DFT results

formula; system; method; remark; result
a free-standing (001) film of 6 cation layers cut from tetragonal (P42/nmc) HfO2; indexed on a 3.6 × 3.6 × 5.2 Å cell, with 1 H2O taken up on each face per 25 Å² cell; HSE06 on r2SCAN+rVV10 geometries; "not checked against measurements; the film left that phase as it relaxed, and what it became depends on the search"; "surface excess energy per unit area relative to the parent crystal and gaseous H2O at 0 K, averaged over both sides 0.103 J/m²; E_rel w.r.t. monoclinic P21/c bulk and H2O(g) at 0 K 182.1 meV per cation"
substrate-free Hf0.5Zr0.5O2 film with a thickness of 5 cation layers, cut parallel to the (111) plane of the polar Pca21 crystal; 4 HF adsorbed for every 45 Å² of each face, alternately stacked Hf and Zr planes, polar direction parallel to c; r2SCAN on r2SCAN+rVV10 geometries; "not checked against measurements; includes the effect of the field from its faces' net charge"; "surface excess energy per unit area relative to the parent crystal and gaseous HF at 0 K, averaged over both sides -0.892 J/m²; E_rel w.r.t. monoclinic P21/c bulk and HF(g) at 0 K -198.2 meV per cation; adsorption energy per HF relative to the bare film (negative if favorable) -1.633 eV"
substrate-free ZrO2 film with a thickness of 5 cation layers, cut parallel to the (111) plane of the polar Pca21 crystal; polar c axis, coverage of 1 HF per 46 Å² on each face; PBEsol on r2SCAN+rVV10 geometries; "not checked against measurements; includes the effect of the field from its faces' net charge; it may have no barrier to the lower form; only metastable"; "surface excess energy per unit area relative to the parent crystal and gaseous HF at 0 K, averaged over both sides 0.619 J/m²; E_rel w.r.t. monoclinic P21/c bulk and HF(g) at 0 K 229.1 meV per cation; adsorption energy per HF relative to the bare film (negative if favorable) -1.919 eV"